DFT results

DFT (PBEsol) run on Li3Sb (Fm-3m) finished: a-axis lattice constant = 6.492 Å; vs experimental value: a = 6.559 Å (β, cubic, high-temperature phase)
PBE0@PBE run on CdTe₂Zn (#160) finished: calculated Eg = 2.2 eV
PBE+D3(BJ) run on BrCdCl (#25) finished: formation energy referenced to the P4̄m2 phases of CdCl₂ and CdBr₂ = 1.565 meV per atom
SevenNet-l3i5 (machine-learned potential) run on Al₃InO₆ (#146) finished: stiffness matrix element C44 = 94.51 GPa, highest Γ-point phonon frequency of the simulation cell = 693.5 cm⁻¹, Poisson's ratio (Hill) = 0.277, polycrystalline longitudinal elastic wave velocity vl = 8.292 km s⁻¹, polycrystalline transverse sound velocity = 4.605 km s⁻¹, ΘD (elastic) = 715.1 K
PET-OMAD-S (machine-learned potential) run on In4Al2N5P (Cm), Ge substituting for Al (site 2 of 2), 1 in 4 finished: substitution energy = 2.4 eV
DFT (PBE) run on MgO₂Zn (#156), neutral antisite Zn on the Mg sublattice (ZnMg) (site 2 of 2), 32-atom cell, from the pure elements finished: defect formation enthalpy ΔHf = 2.4 eV
DFT (LDA) run on germanium-III finished: calculated largest spacing between adjacent energy levels near the Fermi level = 0.277 eV, calculated energy gap between occupied and unoccupied states = 0.277 eV
DFT (r2SCAN) run on IrMoO5 (Amm2), (010) surface, 3.9 Å film (remark: doubtful: it includes the strain energy of another functional's geometry) finished: surface energy = 0.6 J/m^2